Calculated properties

Crystal; Case; Functional; Remark; ⁶⁷Zn quadrupole coupling constant (C_Q) [MHz]
amorphous InGaZnO4; "Zn atom (bonded to 4 O; 3.60 Å from the defect) at an O vacancy holding one H (charge -1; as H on metal; the missing O was bonded to 2 Ga and 1 Zn; nearest metals Zn at 1.6 Å, Ga at 1.8 Å, Ga at 1.9 Å, Zn at 3.2 Å and In at 3.3 Å)"; LAK on r2SCAN geometries; "such values missed their lab check; a learned potential made the glass; it may ionize in a larger cell; metals trap two of the electrons, and in HSE06 such forms are almost never as stable as charge +1"; 26.7
amorphous In-Ga-Zn oxide (In:Ga:Zn = 1:3:2); "Zn atom (bonded to 4 O; 3.37 Å from the defect) at an O vacancy holding one H (charge +1; as H on metal; the missing O was bonded to 1 In and 2 Ga; nearest metals Ga at 1.8 Å, In at 2.1 Å, Ga at 2.8 Å, Ga at 3.2 Å and Ga at 3.2 Å)"; HSE06 on r2SCAN geometries; "such values missed their lab check; a learned potential made the glass"; 21.1